1. C54 TiSi2 (Fddd), -2% biaxial strain in the (001) plane: PBEsol longest distance from Si to its first shell of neighbours 2.714 Å, strain normal to the (001) plane 0.510 %